Computed values

α-cristobalite SiO2(101) with 4.9 single silanols per nm², reaction O-H* + Si(nPr)(OMe)3 → O-Si(OMe)3* + C3H8 (first ligand exchange), 1.63 nm² cell
functional: transition-state theory on rev-vdW-DF2//r²SCAN+rVV10
remark: r2SCAN+rVV10 missed its lab check on barriers; a higher saddle may lie on the way
log10 of the rate coefficient in s⁻¹ for crossing the barrier out of the adsorbed state at 100 °C: -13.6
log10 of the rate coefficient in s⁻¹ for crossing the barrier out of the adsorbed state at 200 °C: -8.2
log10 of the rate coefficient in s⁻¹ for crossing the barrier out of the adsorbed state at 300 °C: -4.6
log10 of the rate coefficient in s⁻¹ for crossing the barrier out of the adsorbed state at 400 °C: -2.2

otherwise clean Si(001) 2×1 surface with one Ge atom in the nearest equivalent outermost-layer site not bonded to the site, reaction BH2* → BH* + H* (decomposition of an adsorbed fragment; the group's H moves to a surface Si atom that is three or more bonds from its site, and its B atom bonds to a surface Si atom that is two bonds from its site) at the two atoms of one dimer (Si-BH2 and Si-H), 2.36 nm² simulation cell
functional: transition-state theory on rev-vdW-DF2//r²SCAN+rVV10
remark: r2SCAN+rVV10 missed its lab check on barriers; a bare dimer is flat rather than buckled in some state; a spin crossing wasn't calculated; a structure isn't fully relaxed; the surface rearranged as it relaxed
base-10 logarithm of the barrier-crossing rate constant in s⁻¹ at 400 °C: 0.4
base-10 logarithm of the barrier-crossing rate constant in s⁻¹ at 600 °C: 3.4
base-10 logarithm of the barrier-crossing rate constant in s⁻¹ at 800 °C: 5.3
base-10 logarithm of the barrier-crossing rate constant in s⁻¹ at 1000 °C: 6.6

Si(100)-(2×1) slab fully F-capped at the dimers, one F per dimer atom, etch step (*Si)GeF3 + *Si-F → *Si + *Si + GeF4(g) (GeF4 leaving, with a neighbour's F; once the site has reacted with 2 F2; Ge in place of the reacting Si atom), in-plane supercell area: 1.18 nm2
functional: transition-state theory on RPBE//r²SCAN+rVV10
remark: r2SCAN+rVV10 missed its lab check on barriers
log10 of the first-order rate constant k (s⁻¹) for crossing the barrier at 25 °C: -19.0
log10 of the first-order rate constant k (s⁻¹) for crossing the barrier at 250 °C: -4.9
log10 of the first-order rate constant k (s⁻¹) for crossing the barrier at 600 °C: 2.5